Simulation summary

optB88-vdW gives an ultrathin sheet of 1T-TiSe2 (1 layer) (remark: doubtful) a work function of 5.54 eV. PBE+D3(BJ) predicts that a sheet of TiCrI6 (R3) (2 layers) has a work function of 4.72 eV. DFT-LDA predicts that the HfTiSi2 (010) surface (Pmc21, no. 26) (15.4 Å film) has a work function of 4.16 eV. GGA-PBEsol gives the (10-10) surface of MoP (P63/mmc) (11.0 Å film) a work function of 4.80 eV. GGA-PBE predicts that a sheet of V2F3Br3 (remark: doubtful) has a work function of 5.81 eV. GGA-PBEsol gives the CoPt2Ni (110) surface (Pmmm, no. 47) (8.7 Å film) a work function of 5.38 eV. DFT-LDA predicts that the Rb3Bi (0001) surface (P63/mmc, no. 194) (11.6 Å film) (remark: doubtful) has a work function of 2.43 eV. GGA-PBE gives the CoPd (11-20) surface (R-3m, no. 166) (4.0 Å film) a work function of 4.61 eV. vdW-DF-cx predicts that the Fe (001) surface (Fm-3m, no. 225) (3.4 Å film) has a work function of 4.63 eV. Measurements on Fe (Im-3m) find a work function of 4.4 eV ((001) face, approximate value). GGA-PBEsol gives the (110) surface of VFe (Pm-3m) (8.0 Å film) a work function of 4.58 eV. DFT-LDA predicts that the (10-10) surface of SiC (P63/mmc) (7.4 Å film) has a work function of 6.19 eV. Experimentally, SiC (phase not stated) has a work function of 3.5 eV (thermionic emission). GGA-PBE predicts that the (010) surface of HfZr2CN2 (Imm2) (4.6 Å film) has a work function of 2.48 eV.